Simulation summary

Crystal, Case, Method, Remark, Result
4H-SiC, "In_Si defect, 4H polytype, charge 0, spin 1/2, on the hexagonal site of Si, about C1 symmetry, nucleus: C with 4 Si at 1.88 to 1.89 Å, 5.93 Å from the atom with the most spin", r2SCAN on HSE06 geometries, in a test radical the isotropic part was over 25% off the all-electron value, isotropic ¹³C hyperfine coupling a 13.3 MHz; axial ¹³C hyperfine coupling b (A∥ = a + 2b) 8.54 MHz
diamond (C), "N_C-Vac_C associate, charge -2, spin 1/2, about Cs symmetry, nucleus: C with 4 C at 1.49 to 1.55 Å, 1.49 Å from the atom with the most spin, mean of 2 alike", r2SCAN on HSE06 geometries, in a test radical the isotropic part was over 25% off the all-electron value, isotropic ¹³C hyperfine coupling a -16.3 MHz; axial ¹³C hyperfine coupling b (A∥ = a + 2b) 0.85 MHz
ferroelectric orthorhombic HfO2, "C_O defect, charge +3, spin 1/2, on the O site with 4 Hf at a mean 2.18 Å, about C1 symmetry, nucleus: C with 2 O at 1.39 Å and 3 Hf at 2.25 to 2.74 Å, part of the defect and with the most spin", DD-PBE0 on HSE06 geometries, the electron may be partly the host's own, isotropic ¹³C hyperfine coupling a 77.3 MHz; axial ¹³C hyperfine coupling b (A∥ = a + 2b) 64.5 MHz; net spin on the atom (in its Voronoi cell) 0.573 electrons
c-Si, "C_Si-Zn_Si associate, charge 0, spin 1, about C3v symmetry, nucleus: C with 3 Si at 1.95 Å and 1 Zn at 2.08 Å, part of the defect, 4.04 Å from the atom with the most spin", r2SCAN on HSE06 geometries, in a test radical the isotropic part was over 25% off the all-electron value, isotropic ¹³C hyperfine coupling a -0.89 MHz; axial ¹³C hyperfine coupling b (A∥ = a + 2b) -0.79 MHz